Computed values

Formula  Space group  Method  Phonon-limited resistivity at 300 K along the most conductive direction (r2SCAN) [μΩ cm]
Tb2PtGa4Si2  I4/mmm  r²SCAN  26.00